Calculated properties

## WV2IrO8 (Imm2), neutral point defect v(O) (site 4 of 4), 36-atom host supercell
r2SCAN results
mean radial displacement of the defect's first coordination shell (positive outward): -0.044 Å
maximum change in position of a host atom: 0.302 Å

## Hf3PtSe8 (P-3m1), neutral point defect V(Hf) (site 2 of 2), 36-atom host supercell
r²SCAN+D3(BJ) results
mean radial displacement of the defect's first coordination shell (positive outward): -0.095 Å
maximum change in position of a host atom: 0.107 Å

## La3Y2Sn3 (P63/mcm), neutral point defect Y(Sn), 32-atom host supercell
r2SCAN results
mean radial displacement of the defect's first coordination shell (positive outward): 0.002 Å
maximum change in position of a host atom: 0.260 Å

## ordered Sc0.25In0.25Ga0.5N (R-3m), neutral point defect Ga(In), 32-atom host supercell
r2SCAN results
mean radial displacement of the defect's first coordination shell (positive outward): -0.079 Å
maximum change in position of a host atom: 0.327 Å